First-principles data

| Crystal | Space group | System | Functional | Remark | Result |
|---|---|---|---|---|---|
| WTeO$_6$ | P3, no. 143 | - | MACE-MPA-0 (machine-learned potential) | - | B$_0$ 75 GPa |
| Zn$_5$CdS$_2$Se$_4$ | P1, no. 1 | - | r²SCAN | - | electron effective mass 0.14 m_0 |
| Ta$_2$HgBr$_6$ | C2/m, no. 12 | - | rev-vdW-DF2 | - | mean atomic volume 28.1 Å³ per atom |
| Ca2GeS4 | P21/m | on the lattice of Sr2GeS4 | B3LYP | - | calculated smallest valence-to-conduction band gap at the same k-point 3.627 eV |
| C8H7NO2 | P21 | - | rVV10 | doubtful | directionally averaged hole effective mass (harmonic mean) 2.261 m_0 |
| ordered Cs$_{0.5}$Na$_{0.5}$Br | P4/nmm, no. 129 | lattice parameters set to CsAgBr$_2$ values | HSE06 | - | calculated smallest valence-to-conduction band gap at the same k-point 5.393 eV |
| CeNF | R-3m | +1.8% shear strain between [1-100] and [0001] | PBEsol | doubtful | directionally averaged hole effective mass (harmonic mean) 1.458 m_0 |
| Nb$_2$WAl | P4/mmm, no. 123 | - | PET-MAD-S 1.6 (machine-learned potential) | - | formation energy per atom -0.14 eV/atom |
| CsRbLi$_4$As$_2$ | Pmm2, no. 25 | - | SG4 | - | shear modulus (VRH average) 12.04 GPa; VRH Young's modulus 29.99 GPa; Hill-averaged Poisson ratio 0.245; aggregate compressional wave velocity V$_P$ 3.320 km/s; isotropic aggregate V$_S$ 1.929 km/s |
| Cd$_2$HgZnTe$_4$ | Cm, no. 8 | under +1.5% shear between [001] and [010] | PBEsol | - | strain energy 0.414 meV/atom; τ$_{shear}$ 0.269 GPa |
| NaAg$_2$YCl$_6$ | R3, no. 146 | - | optB88-vdW | - | formation energy per atom -1.68 eV/atom |
| VNi$_2$Si$_2$ | I4/mmm, no. 139 | - | r²SCAN+SOC | - | electronic density of states near the Fermi level (within about 0.2 eV) 0.317 states/eV per atom; max. atomic spin moment m$_s$ 1.043 μB; maximum absolute local orbital moment 0.007 μB |